Computed values

Task: estimate the HSE result for Si at the Hf position complexed with Zr at the Hf position in ferroelectric orthorhombic HfO2 (charge +1, spin 1/2, about C1 symmetry, nucleus: Zr with 7 O at 2.00 to 2.71 Å, part of the defect, 2.71 Å from the atom with the most spin) (remark: the electron may be partly the host's own).
Answer: e²qQ/h (⁹¹Zr) -50.3 MHz, EFG asymmetry parameter η 0.44, net unpaired spin inside the atomic Voronoi polyhedron -0.002 electrons, atomic s spin population ρs (PAW sphere) -0.001 electrons and d contribution to the site's PAW-sphere spin magnetisation -0.002 electrons

Task: estimate the r²SCAN result for an O vacancy with added Cl near the interface of orthorhombic HfO2(100) on amorphous SiO2 (in o-HfO2, 0.7 Å away from interface 1) (remark: one site in one model; a lower state of another sort isn't counted; not checked against measurements).
Answer: reaction energy of passivation, atoms exchanged with Cl2 molecules (negative if exothermic), EF at gap center of orthorhombic HfO2 -1.05 eV and passivation reaction energy (negative if exothermic) from HCl, releasing 1/2 H2 (Fermi level at mid-gap of orthorhombic HfO2) -0.08 eV

Q: What does PBE0-D3(BJ)//ωB97X-D3(BJ) give for the gas-phase dissociation CrCp(CO)(NO) → CrCp(NO) + CO (remark: not checked against measurements; a ground state's spin is unsure)?
A: The bond dissociation energy (BDE) at 0 K is 1.40 eV.

Task: estimate the r²SCAN+rVV10//rev-vdW-DF2 result for WOCl4 adsorbed on Si-terminated tetragonal WSi2(112) precovered with 12.1 O per nm² (1.24 nm² cell) (remark: the same calculation in rev-vdW-DF2 missed its lab check on clean surfaces; the surface itself rearranges; it may split as it lands; may include a further rebuilding of the surface).
Answer: E_ads (negative if bound) -1.70 eV

Task: estimate the PBEsol ΔSCF on HSE06 geometries result for an Al atom (bonded to 4 O at 1.67 to 1.89 Å; 2.7 Å from the defect's centre; 4.1 Å into the amorphous Al2O3 from the interface) at an O vacancy with added N (charge +5; 1.8 Å into the amorphous Al2O3 from the interface) in a stack of amorphous Al2O3/amorphous InGaZnO4 heterostructure (remark: atoms' shifts narrowly missed their lab check; one small model of the interface; includes a wider rearrangement of the stack; an unsure alignment; atoms move off their sites; the frozen core made Al's shifts 12% off in test molecules).
Answer: Al 2p CLS vs. mean BE inside defect-free a-Al2O3 1.14 eV, ΔE_init(Al 2p) relative to the mean binding energy inside defect-free a-Al2O3 1.12 eV and Al 2p binding energy shift arising from final-state effects, relative to the average line inside the amorphous Al2O3 in the absence of the defect 0.02 eV

Q: What does HSE give for Mg at the Zr position complexed with N at the O position in monoclinic ZrO2 in P2_1/c, no. 14 (charge 0, spin 1/2, on the O site with 3 Zr at a mean 2.09 Å, about C1 symmetry, nucleus: O with 3 Zr at 2.03 to 2.14 Å, 2.67 Å from the atom with the most spin)?
A: The local p-channel spin population (PAW-sphere projection) is 0.027 electrons.

Task: estimate the RPBE//rev-vdW-DF2 result for the reaction COH* → CO* + H* on Si-terminated ZrSi2(021) (axes c < a < b).
Answer: forward activation barrier from the adsorbed reactant 0.68 eV

Task: estimate the LAK on r²SCAN geometries result for an O atom (bonded to 4 In; 3.57 Å from the defect) at an O vacancy with one H 2.8 Å away (charge -1; as H on metal; the missing O was bonded to 3 In and 1 Ga; the metals nearest to the vacant site are Ga at 1.4 Å, In at 2.0 Å, In at 2.5 Å, In at 3.6 Å and Ga at 3.9 Å) in amorphous In-Ga-Zn-O (In:Ga:Zn = 3:1:1) (remark: such values missed their lab check; a learned potential made the glass; metals trap two of the electrons, and in HSE06 such forms are almost never as stable as charge +1).
Answer: ¹⁷O quadrupole coupling C_Q (eQV_zz/h) -2.14 MHz

Task: estimate the r²SCAN result for P at the Si position complexed with a H interstitial defect in zircon-type ZrSiO4 (global-minimum configuration found for each charge state) (remark: the pair may not be bound; not checked against measurements).
Answer: defect relaxation volume in charge state +2 at EF = E_VBM 1.3 Å3, ΔV_rel (q = +2, EF = EC) 10.1 Å3, change in formation energy per unit tensile biaxial strain in the (001) plane for charge state +2 with the Fermi level at the valence band maximum -64 meV/%, dE_f/dε for uniaxial stress ∥ [100] (ε > 0 in tension, q = +2, EF = E_VBM, min. over orientations) -60 meV/% and maximum strain derivative of the defect formation energy over orientations, uniaxial tension along [100], charge state +2, Fermi level at the VBM -1 meV/%

Task: estimate the r²SCAN result for an O atom (bonded to 1 Ga and 3 Zn; to 1 Ga and 2 Zn without the defect; 3.22 Å from the defect) at interstitial H (charge -1; as H on metal; nearest metals Zn at 1.6 Å, Zn at 2.0 Å, Zn at 2.4 Å, Ga at 2.5 Å and Ga at 2.9 Å) in a-GaZnO (Ga:Zn = 1:2) (remark: not checked against measurements; a learned potential made the glass; usually not the lowest form at this charge; includes a lasting rearrangement of the glass; without the cell's charged background, about 0.2 eV higher per unit of positive charge; with the core hole its sign may differ).
Answer: initial-state chemical shift of the O 1s binding energy from its mean in the defect-free film -0.58 eV and initial-state O 1s core-level binding energy shift relative to the same atom in the defect-free structure 0.03 eV

Q: What does HSE06 (relaxed in HSE06) give for interstitial O in amorphous In-Ga oxide (In:Ga = 2:1) (mean over sites) (remark: a learned potential made the glass; not checked against measurements; it may sooner change its charge at most sites; a lower hop is often missed)?
A: The lowest single-hop barrier (charge 0, the O-O bond passes to another pair of O) is 1.39 eV.

Task: estimate the r²SCAN+rVV10 with HSE06 band edges result for Si at the Te position in monoclinic BiSbTe3 in P2/m, no. 10 (ordered alloy, 2n site with mixed 1 Sb / 2 Bi coordination, mean neighbour distance 3.04 Å, growth regime giving the lowest formation energy, Si and Te chemical potentials of -0.1 and -0.22 eV referenced to the elemental phases) (remark: an unsure finite-size correction; not checked against measurements).
Answer: formation energy at the VBM for charge state 0 2.13 eV, formation energy at the VBM for charge state -2 2.47 eV and midgap formation energy 1.86 eV

Q: What does rev-vdW-DF2 give for CH3CH2OH* → CH3CHOH* + H* on Rh(111) precovered with 9.9 F/nm² (periodic surface cell of 1.01 square nanometres) (remark: this method missed its lab check on clean surfaces' barriers; any barrier to entering the layer is left out)?
A: The transition-state energy relative to the gas-phase reactant is -0.75 eV.

Q: What does optB88-vdW//rev-vdW-DF2 give for the reaction Ti(CH3)Cl3* → TiCl3* + CH3* on Al-terminated Al3Ti(110) whose surface already holds 5.7 C2H5 per nm² (periodic surface cell of 1.4 square nanometres) (remark: the same calculation in rev-vdW-DF2 missed its lab check on clean surfaces' barriers; an adsorbed state may be short-lived; the program warned about an electronic state; the layer rearranges into a higher form than its reference, and a lower one may exist; a lower path may have been missed; only an estimate, as no saddle converged)?
A: The forward activation barrier from the adsorbed reactant is 1.98 eV.

Q: What does r²SCAN give for interstitial Ag in rhombohedral YOF in R-3m (remark: the spin is unsure; a lower state may be missing)?
A: The N_unpaired (q = +2) is 1, the N_unpaired (q = +1) is 0.0, the N_unpaired (q = -1) is 0.0 and the local magnetic moment on the Ag atom in charge state +2, within its PAW sphere is 0.40 Bohr magnetons.

Q: What does rev-vdW-DF2//r²SCAN+rVV10 give for the etch step (*O)3Si(CH3) + HF(g) + HF(g) → (*O)2SiF(CH3) + *OH + HF(g) (HF breaking the Si-O back bond, with a second HF as the proton's relay) on Si-CH3-terminated α-cristobalite SiO2(101) at 4.9 groups nm⁻² (lateral cell size: 1.63 nm²) (remark: not checked against measurements)?
A: The energy change on co-adsorbing the two unreacted molecules (negative means bound) is -0.90 eV, the ΔE_rxn with reactants and products at infinite separation is 0.62 eV, the overall reaction energy at the best site identified (reactants and products both separated) is -0.42 eV and the final-state energy relative to the separated reactants (products still adsorbed) is 0.45 eV.